DFT results

formula, symmetry, method, result
Fr2KMoCl6, Fm-3m, r²SCAN+U+rVV10, magnitude of the spin contribution to the molybdenum magnetic moment in the presence of SOC 2.14 Bohr magnetons
InSiPo, R-3m, r²SCAN+rVV10, formation energy -0.06 eV atom⁻¹